## one copper atom incorporated on the iridium sublattice of IrAl at 4.4 Å below the Al/Ir-terminated (110) face
r2SCAN+rVV10 on rescaled rev-vdW-DF2 geometries results
remark: the same calculation in rev-vdW-DF2 missed its lab check on pure metals
ΔE_sub (Cu from Cu(s), Ir to Ir(s)): 1.68 eV

## adsorbed POF₃ on Mo(110)
detailed balance with unit sticking on RPBE//rev-vdW-DF2 results
remark: the same calculation in rev-vdW-DF2 missed its lab check on binding energies
lg(k_des/s⁻¹) at T = 200 °C: 9.2
lg(k_des/s⁻¹) at T = 300 °C: 10.4
lg(k_des/s⁻¹) at T = 400 °C: 11.3

## a-InGaZnO₄ (cooling rate 3 K/ps), Ga atom (bonded to 4 O at 1.84 to 1.94 Å), defect-free, quenched sample 4
DFT (r2SCAN) results
remark: such values missed their lab check; a learned potential made the glass
C_Q (e²qQ/h) of ⁷¹Ga: 17.1 MHz
asymmetry parameter η of the electric field gradient tensor: 0.46

## amorphous Al₂O₃ surface with an OH density of 7.2 nm⁻², reaction O-H* + Ru(EtCp)2 → O-Ru(EtCp)* + EtCpH (Ru(EtCp)2 = bis(ethylcyclopentadienyl)ruthenium) at a full inhibitor layer of bis(dimethylamino)dimethylsilane (bound by SiMe2(NMe2)2 + H* → SiC4H12N* + C2H7N; 1.8 per nm²), 1.11 nm² cell, gas at 10 Pa
transition-state theory on HSE06-D3(BJ)//r2SCAN+rVV10 results
remark: not checked against measurements; one patch of a glass that a learned potential made; the slab has a lower form; with estimated vibrations
lg(r_net / s⁻¹) per site, competing pathways excluded, T = 150 °C: -38.5
lg(r_net / s⁻¹) per site, competing pathways excluded, T = 250 °C: -31.6
lg(r_net / s⁻¹) per site, competing pathways excluded, T = 350 °C: -26.9

## clean (0001) surface of ruthenium, reaction RuO4 → RuO3* + O* at a full inhibitor layer of 1,2,4-triazole (bound by triazole → C2H3N3*; 3.8 per nm²), less one molecule per cell,, 1.57 nm² cell
optB88-vdW//r2SCAN+rVV10 results
remark: not checked against measurements
energy of the adsorbed products relative to the separated reactants: -4.74 eV

## β-Si₃N₄(0001) terminated with 6.0 OH nm⁻² and 6.0 NH nm⁻², ordered monolayer of the aminosilane C14H16F17NSi (O-H* + R-SiMe2(NMe2) → O-SiMe2R* + HNMe2, R = 1H,1H,2H,2H-perfluorodecyl), 2 molecules per nm², 1 per cell
r2SCAN+rVV10 on rev-vdW-DF2 geometries results
remark: this kind of calculation missed its lab check; such changes were mostly too negative
work function change upon coating (vacuum level shift, no band bending): -0.11 eV

## unmodified (-111) face of monoclinic-phase HfO₂, etch step CH3F(g) → CH3 (on 1 O) + F (on 1 Hf) (CH3F breaking its C-F bond), 1.31 nm² cell
HSE06-D3(BJ)//r2SCAN+rVV10 results
remark: not checked against measurements
initial-state adsorption energy E_ads (negative values indicate binding): -0.70 eV
reaction energy with the separated reactants as the zero of energy: -2.03 eV

## zinc-blende GeSi in F-43m, interstitial O, ordered model, neutral
PBEsol (partly with r2SCAN force constants) + T-matrix and Boltzmann transport results
remark: the same calculation in r2SCAN missed its lab check; from a small supercell, whose images affect the defect strongly; the real, disordered material conducts heat much less well; rough, as an atom is too loosely held to be harmonic
defect concentration giving Δκ_L/κ_L,0 = −10% at room temperature: 1.1e+19 cm^-3
defect concentration giving Δκ_L/κ_L,0 = −50% at room temperature: 1.6e+20 cm^-3